Calculated properties

At the DFT-LDA level, an atomically thin sheet of CdCl2-type NiCl2 (layer count 3) shows an IP of 6.35 eV. At the HSE06 hybrid DFT level, the (11-20) face of Bi2SrO6 [P-31m, trigonal] (t_film = 11.1 Å) shows an IP of 8.17 eV. At the GGA-PBEsol level, the (100) face of ordered In0.75Ga0.25Te [I-42m, tetragonal] (t_film = 8.3 Å) shows an IP of 4.96 eV. At the GGA-PBE level, the (010) face of ordered GeS0.25Se0.25Te0.5 [Cm, monoclinic] (t_film = 6.0 Å) shows an IP of 4.76 eV. According to GGA-PBE, a sheet of BiScSb2Se2Te4 (remark: doubtful) has an IP of 5.42 eV. According to GGA-PBE, the (010) face of SnTiPb2O6 [Amm2, orthorhombic] (t_film = 16.0 Å) has an IP of 5.29 eV. When CdSe (wurtzite, P63mc) is measured, the ionisation energy is 6.62 eV (photothreshold). At the GGA-PBEsol level, the (10-10) face of hexagonal CdSe (t_film = 14.9 Å) shows an IP of 5.67 eV. At the r²SCAN+D3(BJ) level, a sheet of AlSe [C2/m] (2 layers) shows an IP of 5.20 eV. According to GGA-PBE, a (10-10) film of MgTe (about 12 Å thick) has an IP of 5.81 eV. According to HSE06 hybrid DFT, the (11-20) face of Zr2HfS6 [P-3m1, trigonal] (t_film = 4.7 Å) has an IP of 5.66 eV. According to GGA-PBE, the (11-20) face of Zn2MgTe3 [P3m1, trigonal] (t_film = 6.5 Å) has an IP of 5.33 eV. According to HSE06 hybrid DFT, the (110) face of alpha-ThSiO4 (t_film = 10.1 Å) has an IP of 8.08 eV. At the GGA-PBE level, the (110) face of tetragonal SiS2 [I-42d, tetragonal] (t_film = 7.8 Å) shows an IP of 6.71 eV. At the optB88-vdW level, an atomically thin sheet of BiSbSTe2 shows an IP of 5.31 eV. According to WC, the (11-20) face of AlInCdO4 [R3m, rhombohedral] (t_film = 5.0 Å) has an IP of 5.60 eV. At the GGA-PBE level, the (101) face of cooperite (PtS) (t_film = 18.3 Å) shows an IP of 5.44 eV. Measurements on InSb (F-43m) find an ionisation energy of 4.77 eV (photothreshold). According to GGA-PBE, the (11-20) face of wurtzite InSb (t_film = 4.5 Å) has an IP of 4.91 eV. According to GGA-PBEsol, the (110) surface of CsRbPtCl6 [F-43m] (11.0 Å film) has an IP of 6.77 eV. At the HSE06 hybrid DFT level, the (100) face of AlIn2Sb3 [I-4m2, tetragonal] (t_film = 6.8 Å) shows an IP of 5.06 eV. At the GGA-PBEsol level, the (0001) face of Sc2O3 [P-3m1, trigonal] (t_film = 5.6 Å) shows an IP of 7.10 eV. At the GGA-PBE level, the (111) face of vacancy-ordered double perovskite PbCs2Cl6 [Fm-3m, cubic] (t_film = 18.8 Å) shows an IP of 6.95 eV. Measurements on HgS (phase not stated) find an ionisation energy of 5.9 eV (photoelectric threshold). At the GGA-PBEsol level, the (110) face of β-HgS (t_film = 10.4 Å) shows an IP of 5.51 eV. According to PBE+D3(BJ), an atomically thin sheet of ordered In0.5Ga0.5Se0.5Te0.5 [P3m1, trigonal] (layer count 2) (remark: doubtful) has an IP of 5.37 eV. According to GGA-PBEsol, an atomically thin sheet of FeCl3 [P312, trigonal] (1L) has an IP of 7.10 eV. At the GGA-PBEsol level, the (001) surface of Na2CdSnS4 [I-42m] (9.9 Å film) shows an IP of 6.12 eV. According to GGA-PBEsol, the (100) surface of LaBC [I4mm] (8.0 Å film) has an IP of 1.96 eV. According to GGA-PBEsol, the (001) face of Pb2SnS3 [Immm, orthorhombic] (t_film = 12.4 Å) has an IP of 3.99 eV. At the GGA-PBEsol level, the (010) face of ordered Zr0.5Ti0.5S2 [P2_1/m, monoclinic] (t_film = 3.7 Å) shows an IP of 6.35 eV. At the GGA-PBEsol level, the (110) surface of SnSiO4 [C2221] (15.3 Å film) shows an IP of 8.32 eV. At the HSEsol level, a sheet of GeSb2Se4 [R3m] (1 layer) (remark: doubtful) shows an IP of 5.07 eV. At the r2SCAN meta-GGA level, the (110) surface of chalcopyrite MgSiAs2 [I-42d] (10.5 Å film) shows an IP of 5.42 eV. At the PBE+D3(BJ) level, a sheet of 1T-HfS2 [P-3m1] (2 layers) shows an IP of 6.31 eV.